{"formula": "cubic SiC (3C, F-43m) with 6.25% of the carbon atoms replaced by nitrogen (3.0×10²¹ cm⁻³)", "case": "periodic array of neutral dopants, at the undoped r2SCAN lattice, no spin-orbit coupling", "xc": "TASK on r²SCAN geometries", "remark": "not checked against measurements", "Fermi level above the conduction band edge (undoped host with as many electrons in rigid bands) [eV]": 1.031, "density of states at the Fermi level (undoped host with as many electrons in rigid bands) [per eV per cm³]": 5.2e+21}
{"formula": "Cu(Me-amd) adsorbed on Cu(111)", "case": "Me-amd: N,N'-dimethylacetamidinate", "xc": "r²SCAN+rVV10//rev-vdW-DF2", "remark": "the same calculation in rev-vdW-DF2 missed its lab check", "adsorption energy (negative if bound) [eV]": -3.62, "formation energy (against Cu(s), CH4(g), NH3(g) and H2(g)) [eV]": 4.89}
{"formula": "H-passivated Si(001)-(2×1) with +3.0% biaxial in-plane strain", "case": "reaction Ge2H6(g) + H* → GeH3* + GeH4(g) (exchange with a surface group; the molecule's Ge atom gives one of its own H atoms to the leaving group, and takes the surface's) at a surface Si atom, 2.51 nm² cell", "xc": "transition-state theory on r²SCAN+rVV10", "remark": "not checked against measurements", "log10 of the rate of crossing the barrier in s⁻¹ (from the gas at 1 Torr, per free site, 400 °C)": -6.6, "log10 of the rate of crossing the barrier in s⁻¹ (from the gas at 1 Torr, per free site, 600 °C)": -4.3, "log10 of the rate of crossing the barrier in s⁻¹ (from the gas at 1 Torr, per free site, 800 °C)": -2.8, "log10 of the rate of crossing the barrier in s⁻¹ (from the gas at 1 Torr, per free site, 1000 °C)": -1.7, "log10 of the rate constant of crossing the barrier in s⁻¹ (from the adsorbed state, 400 °C)": 1.7, "log10 of the rate constant of crossing the barrier in s⁻¹ (from the adsorbed state, 600 °C)": 4.5}
{"formula": "Ta at the Σ5 (001) twist grain boundary in bcc Mo", "case": "1.01 solute atoms per nm²", "xc": "RPBE", "remark": "the same calculation in r2SCAN missed its lab check", "segregation energy from its most stable site in bulk Mo (negative if bound) (most stable site) [eV]": -0.05}
{"formula": "gas-phase dissociative ionization e⁻ + LaCl2(OMe) → LaCl(OMe)⁺ + Cl + 2 e⁻", "xc": "CCSD(T)//ωB97X-D3(BJ)", "remark": "not checked against measurements", "thermochemical threshold energy at 0 K [eV]": 10.57}
{"formula": "a-InGaZnO4 at a low density of 5.53 g/cm³", "case": "O atom (bonded to 2 In and 1 Zn; 2.02 Å from the defect) at interstitial H (charge +1; as a hydroxyl; nearest metals Zn at 2.4 Å, Zn at 2.4 Å, Zn at 2.4 Å, Ga at 2.4 Å and In at 2.7 Å)", "xc": "HSE06 on r²SCAN geometries", "remark": "such values missed their lab check; a learned potential made the glass", "quadrupole coupling C_Q of ¹⁷O [MHz]": 4.52}
{"formula": "dissociative electron ionisation of an isolated AlCl(NH2) molecule into AlCl⁺, neutral NH2 and 2 outgoing electrons", "xc": "PBE0-D3(BJ)//ωB97X-D3(BJ)", "remark": "not checked against measurements", "thermochemical threshold energy at 0 K [eV]": 11.65}
{"formula": "P42/nmc tetragonal HfO2, Eu on 12.5% of cation sites, compensating O vacancies on 3.12% of O sites", "case": "stress-free, one quasi-random Hf28Eu4O62 cell", "xc": "r2SCAN", "remark": "the same calculation in r2SCAN+rVV10 missed its lab check; the tetragonal cell is distorted, and is tetragonal only on average", "mean static permittivity (at fixed strain)": 30.6, "lowest principal static permittivity (at fixed strain)": 27.8, "middle principal static permittivity (at fixed strain)": 28.8, "highest principal static permittivity (at fixed strain)": 35.3}
{"formula": "SrTiO3 (perovskite, 8 f.u. cell, 3 Zr in place of Ti)", "case": "one quasi-random cell, stress-free, space group P1, pseudocubic axes a ≤ b ≤ c", "xc": "LDA", "remark": "the same calculation in r2SCAN+rVV10 missed its lab check; the cell is polar, so this may be a frozen ferroelectric's response; omits the quantum motion that keeps real SrTiO3 non-polar", "soft-mode frequency along a [cm-1]": 83, "soft-mode frequency along b [cm-1]": 82, "soft-mode frequency along c [cm-1]": 69, "soft-mode share of the ionic permittivity along a": 0.13, "soft-mode share of the ionic permittivity along b": 0.19, "soft-mode share of the ionic permittivity along c": 0.16}
{"formula": "NH2-terminated α-cristobalite SiO2(101) (4.9 NH2/nm²)", "case": "band of the rock of CH3 bonded to N (mixed with the rock of CH3 bonded to C; the higher in wavenumber of 2 such; 2 modes per cell) at the reacting site after the step N-H* + Hf(NEtMe)4 → N-Hf(NEtMe)3* + HNEtMe, 1.6 nm² cell", "xc": "PBEsol", "remark": "not checked against measurements; one of several forms of this termination; the product may have lower forms; rough, from few k-points", "infrared intensity (per cell, summed over both in-plane directions) [km/mol]": 150}
{"formula": "the reaction tmm* → CH2C(CH)CH2* + H* on Ru(10-11)", "case": "tmm: trimethylenemethane", "xc": "rev-vdW-DF2", "C-H distance in the transition state (breaking bond) [Å]": 1.65, "magnitude of the transition state's imaginary frequency (rigid slab) [cm-1]": 832, "net Bader charge on the adsorbate in the transition state [e]": -0.60, "zero-point correction to the forward barrier [eV]": -0.12}
{"formula": "free-standing (101) slab of polar orthorhombic (Pca21) HfO2 with 8 cation layers", "case": "polar axis c, with 1 × (O replaced by NH) on each face per 36 Å² cell", "xc": "HSE06 on r²SCAN+rVV10 geometries", "remark": "not checked against measurements; it may have no barrier to the lower form; sensitive to the arrangement of H; only metastable", "vacuum level at the polarization's positive face minus that at its negative face [eV]": -1.95, "change in ionisation energy from the bare film (from the bulk band edge, mean of both faces) [eV]": -0.54}
{"formula": "the reaction BC* → B* + C* on Si-terminated C54-TiSi2(111)", "xc": "harmonic transition-state theory on rev-vdW-DF2", "remark": "this method missed its lab check on barriers; the surface itself rearranges; the saddle has no imaginary mode on a rigid slab", "log10 of the backward rate constant in s⁻¹ (300 °C, per site at unit coverages)": 2.2}
{"formula": "NbH(CH3O)4···AlH2(CH3O) product complex formed by gas-phase ligand exchange between Nb(CH3O)5 and AlH3", "case": "singlet", "xc": "ωB97X-D3(BJ)", "Nb-O distance (bond that the reaction breaks) [Å]": 2.16, "Nb-O Mayer bond order (bond that the reaction breaks)": 0.40, "Al-H distance (bond that the reaction breaks) [Å]": 2.87, "Al-H Mayer bond order (bond that the reaction breaks)": 0.00, "Nb-H distance (bond that the reaction forms) [Å]": 1.79, "Nb-H Mayer bond order (bond that the reaction forms)": 0.96}
{"formula": "gaseous C6H6O3P (SMILES [O]P(=O)(O)c1ccccc1)", "xc": "ωB97M-V//ωB97X-D3(BJ)", "remark": "not checked against measurements; a ground state's spin is unsure", "adiabatic ionization energy [eV]": 9.51}
{"formula": "a Si vacancy near the interface of SiO2 on Si(001) under 1.5% biaxial compression", "case": "2.1 Å into the Si from interface 1, at a site bonded to 4 Si", "xc": "TASK", "remark": "one site in one model; the same calculation in HSE06 missed its lab check", "transition level above valence band of Si (+1/0) [eV]": 0.16, "transition level above valence band of Si (0/-1) [eV]": 0.25, "transition level above valence band of Si (-1/-2) [eV]": 0.74}
{"formula": "TaP", "sg": "I41md", "case": "free-standing 0.78 nm diameter [100] nanowire, 10 atoms per repeat, as Ta5P5", "xc": "r2SCAN", "mean change in bond length on relaxing from the ideal cut [%]": -0.3, "largest distance between nuclei across the wire [Å]": 7.3}
{"formula": "Σ75 (7-51)[11-2] symmetric tilt grain boundary in rock-salt ZrN", "xc": "r2SCAN", "remark": "not checked against measurements", "work of separation to the crystal's plain, relaxed faces [J/m²]": 2.97, "work of cleaving the perfect crystal on the boundary's planes [J/m²]": 5.11}
{"formula": "amorphous Ga2O3", "case": "Ga atom (bonded to 4 O and 1 H; to 5 O without the defect; 1.92 Å from the defect) at an O vacancy holding two H (charge +2; as one H on metal and a hydroxyl; the missing O was bonded to 3 Ga; nearest metals Ga at 1.8 Å, Ga at 1.9 Å, Ga at 2.2 Å, Ga at 2.8 Å and Ga at 2.9 Å)", "xc": "r2SCAN", "remark": "not checked against measurements; a learned potential made the glass; without the cell's charged background, about 0.2 eV higher per unit of positive charge; with the core hole its sign may differ", "initial-state Ga 1s binding-energy shift (relative to its element's mean in the defect-free film) [eV]": 0.91, "initial-state Ga 1s binding-energy shift (relative to the same atom without the defect) [eV]": 0.82}
{"formula": "SrNi4Sn2", "sg": "I4/mcm", "case": "r2SCAN structure", "xc": "PBEsol + Boltzmann transport with a constant mean free path", "remark": "the same calculation in r2SCAN missed its lab check", "ordinary weak-field Hall coefficient at 295 K (negative if electron-like) (field along a) [×10⁻¹⁰ m³/C]": -0.296, "ordinary weak-field Hall coefficient at 295 K (negative if electron-like) (field along c) [×10⁻¹⁰ m³/C]": -2.10, "ordinary weak-field Hall coefficient at 295 K (negative if electron-like) (averaged over directions) [×10⁻¹⁰ m³/C]": -0.897}
{"formula": "In-Ga-Zn oxide (amorphous, 1:1:2 metal atomic ratio)", "case": "O atom (neighbours Ga at 1.83 Å (which has 4 O), Zn at 1.89 Å (4 O), Zn at 1.95 Å (4 O)), defect-free, quenched sample 1", "xc": "r²SCAN ΔSCF", "remark": "not checked against measurements; a learned potential made the glass", "core-level O 1s binding-energy shift (relative to its element's mean in the defect-free film) [eV]": -0.16}
{"formula": "zincblende GaN with 25% Lu cation substitution", "case": "stress-free, one quasi-random Ga36Lu12N48 cell", "xc": "HSE06 on r²SCAN+rVV10 geometries", "remark": "this method missed its lab check", "computed band gap (counting any defect levels) [eV]": 3.2}
{"formula": "gas-phase dissociative ionization e⁻ + InMe(iBu) → In(iBu)⁺ + CH3 + 2 e⁻", "xc": "PBE0-D3(BJ)//ωB97X-D3(BJ)", "remark": "not checked against measurements", "thermochemical threshold energy at 0 K [eV]": 7.85}
{"formula": "gaseous ReF4", "case": "name: rhenium tetrafluoride", "xc": "binary-encounter-Bethe (BEB) theory on Hartree-Fock orbitals with an ωB97M-V threshold", "remark": "not checked against measurements; Hartree-Fock's electronic state may differ from DFT's", "total electron-impact ionization cross section at 12 eV [Å²]": 0.0530, "total electron-impact ionization cross section at 15 eV [Å²]": 0.232, "total electron-impact ionization cross section at 20 eV [Å²]": 0.872, "total electron-impact ionization cross section at 30 eV [Å²]": 3.21, "total electron-impact ionization cross section at 50 eV [Å²]": 5.81, "total electron-impact ionization cross section at 70 eV [Å²]": 6.96}